According to DFT-r2SCAN, Si-terminated fluorite CoSi2(100) with one adsorbed Cl atom per cell (113 Å² surface cell) (remark: the bare face reconstructs in this cell) has a mean Si-Cl bond length between added atoms and substrate of 2.12 Å.